Calculated properties

At the r2SCAN on r2SCAN+rVV10 geometries level, a surface F atom (bonded to 2 Zr; level with the surface's top heavy atom; one of 4 alike) of fluorinated monoclinic ZrO2(001) with 7.5 × 10¹⁴ bridging F atoms/cm² shows a Bader charge of F (ground state) of -0.75 e and a Bader charge of F (with the core hole, counting its charge) of -0.01 e.
According to r2SCAN on r2SCAN+rVV10 geometries, an F atom (bonded to C, and to Al of the surface) of intact adsorbed CHF3 on clean α-Al2O3(0001) surface (θ = 0.73 nm⁻²) has a Bader charge of F (ground state) of -0.69 e, a Bader charge of F (with the core hole, counting its charge) of 0.02 e and an adsorbate's gain of Bader electrons with the core hole (which overstates the charge transfer) of 0.11.
According to r2SCAN on r2SCAN+rVV10 geometries, an F atom (bonded to Si of the surface) of reacted F2 (split into F (on Si) and CH3F (with CH3 from the slab, with no bond to the surface)) on amorphous SiO2 with a surface Si-CH3 density of 4.1 nm⁻² (θ = 0.69 nm⁻²) (remark: one small patch, and a learned potential made the glass; other products may be lower) has a Bader charge of F (ground state) of -0.85 e, a Bader charge of F (with the core hole, counting its charge) of -0.02 e and an adsorbate's gain of Bader electrons with the core hole (which overstates the charge transfer) of 0.17.
At the r2SCAN on r2SCAN+rVV10 geometries level, an F atom (bonded to W, and to Al of the surface; one of 3 alike) of intact adsorbed WF6 on bare, unpassivated (10-10) AlN (θ = 1.08 nm⁻²) (remark: partly dissociated, with a bond stretched by over 18%; at best metastable, as a reacted form is lower; less sure, as electrons probably drifted into a level that the hole pulls down) shows a Bader charge of F (with the core hole, counting its charge) of -0.06 e and an adsorbate's gain of Bader electrons with the core hole (which overstates the charge transfer) of 0.19.
At the r2SCAN on r2SCAN+rVV10 geometries level, an F atom (bonded to C; one of 3 alike) of intact adsorbed CF3COOH on Ir(111) slab with a p(2×2) array of O adatoms in threefold fcc positions (¼ monolayer) (θ = 0.98 nm⁻²) (remark: at best metastable, as a reacted form is lower; a bond of the surface opens) shows a Bader charge of F (ground state) of -0.66 e, a Bader charge of F (with the core hole, counting its charge) of 0.07 e, an adsorbate's gain of Bader electrons with the core hole (which overstates the charge transfer) of 0.38 and a range of the initial-state F 1s shifts over the like atoms (highest less lowest) of 0.09 eV.
According to r2SCAN on r2SCAN+rVV10 geometries, an F atom (bonded to Mo, and to Hf of the surface) of intact adsorbed MoF6 on a-HfO2 (6.7 OH/nm²) (θ = 0.84 nm⁻²) (remark: one small patch, and a learned potential made the glass; partly dissociated, with a bond stretched by over 18%; a bond of the surface opens) has a Bader charge of F (ground state) of -0.72 e, a Bader charge of F (with the core hole, counting its charge) of -0.02 e and an adsorbate's gain of Bader electrons with the core hole (which overstates the charge transfer) of 0.16.
At the r2SCAN on r2SCAN+rVV10 geometries level, an F atom (in F5Mo; bonded to Mo) of the adsorbed product of the step MoF6 → MoF5* + F* on adsorbate-free Ru(0001) (θ = 0.99 nm⁻²) (remark: the product may have lower forms) shows a Bader charge of F (ground state) of -0.58 e, a Bader charge of F (with the core hole, counting its charge) of 0.02 e and an adsorbate's gain of Bader electrons with the core hole (which overstates the charge transfer) of 0.78.
At the r2SCAN on r2SCAN+rVV10 geometries level, an F atom (bonded to Mo; accepting an H bond from O; one of 4 alike) of intact adsorbed MoF6 on amorphous InGaZnO4 with 6.9 OH per nm² (coverage 0.86 per nm²) (remark: one small patch, and a learned potential made the glass; the surface is metastable, as it has a lower form; at best metastable, as a reacted form is lower; a bond of the surface opens) shows a Bader charge of F (ground state) of -0.62 e, a Bader charge of F (with the core hole, counting its charge) of 0.03 e, an adsorbate's gain of Bader electrons with the core hole (which overstates the charge transfer) of 0.25 and a range of the initial-state F 1s shifts over the like atoms (highest less lowest) of 0.43 eV.
According to r2SCAN on r2SCAN+rVV10 geometries, an F atom (bonded to Si, and to Si of the surface) of intact adsorbed SiMe3F on pristine p(2×2)-reconstructed Si(100) with buckled dimers (θ = 0.85 nm⁻²) (remark: at best metastable, as a reacted form is lower) has a Bader charge of F (ground state) of -0.92 e, a Bader charge of F (with the core hole, counting its charge) of -0.13 e and an adsorbate's gain of Bader electrons with the core hole (which overstates the charge transfer) of 0.12.